clean Ru(0001), band of the symmetric Ru-C stretch of CH bonded to two C and Ru (mixed with the skeletal bend at CH bonded to two C and Ru; one mode per cell) at the reacting site before the step C5H5* → C5H4* + H* (earlier: Cp is adsorbed alone), in-plane cell area of 1.0 nm²
functional: rev-vdW-DF2
mean length of the stretching bonds: 2.284 Å

β-Si3N4(0001) covered with NH2 (6.0 nm⁻²) and NH (6.0 nm⁻²), band of the antisymmetric N-H stretch of NH2 bonded to Mo (mixed with the antisymmetric N-H stretch of weakly hydrogen-bonded NH2 bonded to Si; one mode per cell) at the reacting site after the step N-MoF5* + NH3 → N-MoF4(NH2)* + HF (earlier: MoF6 binds at N-H and loses F as HF; one surface proton had also moved), in-plane cell area of 1.5 nm²
functional: r2SCAN+rVV10
remark: the product may have lower forms
mean length of the stretching bonds: 1.011 Å
Cartesian force constant between the bond's two atoms (along the bond): 42.4 eV/Å²

hydroxylated (101) face of α-cristobalite SiO2 with 4.9 OH nm⁻² present as single silanols, band of the Se-H stretch of SeH bonded to Hf (one mode per cell) at the reacting site after the step O-HfCl3* + H2Se → O-HfCl2(SeH)* + HCl (earlier: HfCl4 binds at O-H and loses Cl as HCl), in-plane cell area of 1.6 nm²
functional: GGA-PBEsol
remark: the product may have lower forms
mean length of the stretching bonds: 1.484 Å

pristine α-Al2O3(0001), band of the Al-O stretch of O bonded to two Al and Hf (one mode per cell) at the reacting site after the step HfCl4 → HfCl3* + Cl*, in-plane cell area of 1.4 nm²
functional: r2SCAN+rVV10
remark: other bonds also changed, which the equation doesn't show; the product may have lower forms
mean length of the stretching bonds: 1.783 Å
Cartesian force constant between the bond's two atoms (along the bond): 12.8 eV/Å²